Simulation summary

r²SCAN+rVV10 gives the ligand transfer F* + AlCl(CH3)2 → Cl* + AlF(CH3)2, which hands Cl to a top Sc atom (originally bonded to 6 F) on ScF3(100) at its sixfold site (1.62 nm² cell) a zero-point energy correction to the activation barrier, relative to the adsorbed state of -0.02 eV, a zero-point vibrational energy correction to the TS energy, with separated reactants as the zero of energy of 0.07 eV, a zero-point energy correction to the pre-reaction adsorption energy of 0.09 eV and a change in zero-point energy from the separated reactants to the separated products of 0.01 eV.

GGA-PBEsol predicts that the band of the bend of OH bonded to Hf (mixed with the torsion of OH bonded to Si; one mode per cell) at the reacting site after the step O-HfCl2(OH)* + H2O → O-HfCl(OH)2* + HCl (earlier: HfCl4 binds at O-H and loses Cl as HCl, then H2O replaces the grafted group's Cl with OH, releasing HCl) on hydroxylated α-cristobalite SiO₂(101) (single silanols, 4.9 OH/nm²) (cell area 1.6 nm²) (remark: not checked against measurements; the product may have lower forms; less sure, as it couples to atoms that were held; rough, from few k-points) has an absolute IR intensity A per cell (E ∥ surface, both directions summed) of 220 km/mol.

r²SCAN+rVV10//rev-vdW-DF2 predicts that dissociation of adsorbed AlH(CH₃)₂ into Al(CH₃)₂* and H* on Al-terminated Al₃Ti(110) bearing 3.6 N(CH₃)₂ per nm² (surface cell area 1.4 nm²) (remark: this method puts whole depositions too far uphill; the layer rearranges into a higher form than its reference, and a lower one may exist; an adsorbed state may be short-lived; it may split as it lands) has a ΔEr (each adsorbed species calculated separately) of -0.19 eV.

HSE06 on r²SCAN geometries gives one additional Ni atom in a densified amorphous SiO₂ network (averaged over the lowest-energy site in each cell) (remark: not checked against measurements; the glass is a bond-switching model; charge or spin leaves the guest in some cells; an electronic state is unsure; inside a band) a charge-state transition level (2+/3+) referenced to the VBM of -0.84 eV.

r²SCAN gives Ni at the Σ11 (332)[1-10] symmetric tilt grain boundary of fcc Cu (1 solute atom per 1.20 nm²) (remark: this method missed its lab check) a solute segregation energy to the lowest-energy site from a substitutional site in bulk Cu (negative if bound) of 0.00 eV.

rev-vdW-DF2 gives the reaction CH3OH* → CH3* + OH* on Ru(0001) precovered with 5.9 Cl per nm² (1.02 nm² cell) a transition-state C–O bond length for the bond being broken of 2.09 angstrom, an imaginary frequency of the transition state (magnitude, rigid slab) of 478 cm⁻¹, a net atomic Bader charges summed over the adsorbate in the transition state of -0.19 e and a ZPVE correction to the forward barrier height of -0.14 eV.

LAK on r²SCAN geometries gives a Ga atom (bonded to 4 O; 3.34 Å from the defect) at an O vacancy (charge +2; the missing O was bonded to 1 In and 2 Ga; nearest metals In at 2.3 Å, Ga at 2.5 Å, Ga at 2.9 Å, Ga at 3.1 Å and Ga at 3.3 Å) in amorphous oxide of In and Ga in the atomic ratio 1:5 (remark: such values missed their lab check; a learned potential made the glass; includes a lasting rearrangement of the glass) a C_Q(⁷¹Ga) of -15.9 MHz.

r²SCAN with half a core hole predicts that an O atom (neighbours In at 2.09 Å (which has 4 O), In at 2.22 Å (6 O), In at 2.24 Å (6 O), In at 2.45 Å (6 O)) in In₂O₃ in the amorphous state (melt-quench model no. 7, without defects, 1 eV smearing, energy calibration from the experimental ZnO peak position) (remark: not checked against measurements; a learned potential made the glass) has an O K-edge absorption intensity at the top of peak 1 of 2 (as a cross section) of 1.32 Mb and an O K-edge XANES peak height (absolute cross section, 2nd of 2 peaks) of 0.77 Mb.

HSE gives Fe on Ga's site next to Sn on Ga's site in wurtzite GaN [P63mc] (charge +1, spin 5/2, about Cs symmetry, nucleus: Ga with 4 N at 1.95 Å, 3.18 Å from the atom with the most spin) (remark: the isotropic part lacks core polarization) a smallest-magnitude principal value of the ⁶⁹Ga hyperfine tensor of 3.26 MHz, a middle principal value of A(⁶⁹Ga) by magnitude of 3.96 MHz and a ⁶⁹Ga principal hyperfine coupling constant (largest in magnitude) of 7.05 MHz.

PBEsol on r²SCAN geometries predicts that Nb on Al's site in Ti2AlN [P63/mmc] (remark: not checked against measurements) has a Nb impurity formation energy, referenced to bulk Nb and bulk Al of 1.30 eV.

collision-limit rate theory on ωB97M-V//ωB97X-D3(BJ) gives the gas-phase conversion of AlH₂Cl to AlH₃ via protonolysis by H₂ with release of HCl (remark: this method missed its lab check on rates; no saddle was found, and the real rate may be far lower) a log10 of an upper limit on the reaction probability per collision at 100 °C in the high-pressure limit of -21.0, a log10 of an upper limit on the reaction probability per collision at 200 °C in the high-pressure limit of -16.6, a log10 of an upper limit on the reaction probability per collision at 300 °C in the high-pressure limit of -13.7 and a log10 of an upper limit on the reaction probability per collision at 400 °C in the high-pressure limit of -11.7.

r²SCAN on HSE06 geometries predicts that a substitutional N impurity complexed with a substitutional Se impurity in elemental silicon (charge 0, spin 1/2, about C3v symmetry, nucleus: Si with 4 Si at 2.35 to 2.37 Å, 3.75 Å from the atom with the most spin, mean of 6 alike) (remark: the cell is far too small for this state; sensitive to the k-mesh; the isotropic part lacks core polarization) has an isotropic ²⁹Si hyperfine parameter A_iso of -13.4 MHz and an axial component b of the ²⁹Si hyperfine tensor (A∥ = a + 2b) of -0.66 MHz.

r²SCAN + T-matrix and Boltzmann transport predicts that a substitutional Sr impurity in diamond (carbon) (1 × 10^20 defects per cm^3, each with charge +1 and 3 unpaired electrons, no phonon scattering by free carriers) (remark: this method missed its lab check on dopants that give free carriers; leaves out scattering by the defect's spin or reorientation) has a κ_lat at 300 K with the defects modeled as pure mass disorder of 568 W/(m K) and a κL (300 K, defect IFC perturbation only) of 501 W/(m K).

optB86b-vdW on r²SCAN geometries gives Bi diffusion via vacancies in rhodium aluminide [Pm-3m, #221] (substitutional on the Al site, paired with an Al vacancy, chemical potentials limited by the elemental phases or spontaneous vacancy formation, competing compounds neglected) (remark: the same calculation in r2SCAN missed its lab check; an upper bound; diffusion in real samples may be far faster) a Q with thermal equilibrium vacancies (Rh-rich limit) of 1.27 eV and a Q with thermal equilibrium vacancies (Al-rich limit) of 3.00 eV.

r²SCAN on HSE06 geometries predicts that Al substituting for Hf complexed with H at an interstitial site in hafnium zirconate [Pc, #7] (polar orthorhombic phase, Hf and Zr in alternate (001) planes, charge -1, spin 1/2, about C1 symmetry, nucleus: O with 2 Hf at 2.03 to 2.16 Å and 1 Zr at 2.12 Å, 3.52 Å from the atom with the most spin) (remark: this charge is never the stable one) has an electric quadrupole interaction constant eQV_zz/h of O-17 of 1.57 MHz and a spin-up minus spin-down electron count in the atom's Voronoi cell of 0.045 electrons.

HSE06 on r²SCAN geometries gives MgZnO₂ (Pmc21) with Nb replacing 12.5% of the Mg atoms, i.e. 2.6×10²¹ Nb atoms per cm³ (ordered alloy, neutral dopants in a periodic supercell, undoped r2SCAN lattice parameters, without SOC) (remark: not checked against measurements; unreliable, as the coarse k-mesh may polarize the carriers falsely) a valence band edge spin splitting (minority minus majority) of 0.023 eV and a conduction band edge spin splitting (minority minus majority) of 0.084 eV.